Ti segregated at the Σ7 (321)[-111] symmetric tilt grain boundary in fcc Rh, substitutional at a Rh site 3.4 Å from the GB plane, one solute per 0.81 nm²; r2SCAN (remark: this method missed its lab check); energy change on moving the solute from a substitutional site in bulk Rh to the segregation site -0.01 eV